Calculated properties

Formula; System; Method; Remark; Mean Gd Born charge Z* parallel to a [e]; ⟨Z*bb⟩ of Gd [e]; Mean cc component of the Born effective charge tensor of Gd [e]; Mean Sc Born charge Z* parallel to a [e]; ⟨Z*bb⟩ of Sc [e]; Mean cc component of the Born effective charge tensor of Sc [e]
perovskite compound GdScO₃; (110) film at 0% biaxial strain, space group P-1, pseudocubic axes a ≤ b; PBEsol on r2SCAN+rVV10 geometries; not checked against measurements; 4.05; 3.51; 4.05; 4.09; 3.94; 4.09